{"formula": "Ag4AuBa5", "sg": "P4/mmm", "xc": "r2SCAN+rVV10", "theoretical band gap [eV]": 0.00}